Simulation summary

PET-OMat-S (machine-learned potential) run on orthorhombic Cd3PbSe4 (space group Pmmm, no. 47) finished: K_0 = 54 GPa